First-principles data

r2SCAN+rVV10 run on HBr adsorbed on clean Si(100)-p(2×2) with tilted dimers, 5.1 molecules nm⁻², removal of one surface atom as SiBr4(g), lateral cell area of 1.18 nm² (remark: not checked against measurements; a rebuilt layer, which a real surface needn't reach; an upper bound) finished: removal energy at the easiest site found, with any ligands taken from the surface = 4.46 eV